Computed values

Formula & Space group & Case & Method & Density of states within about 0.4 eV of the Fermi level [states/eV per atom] \\
\hline
hexagonal Nb4AuSiC2 & P-6m2, #187 & phosphorus replacing carbon (P(C)), 1 in every 8 substituted & HSE12s & 0.394 \\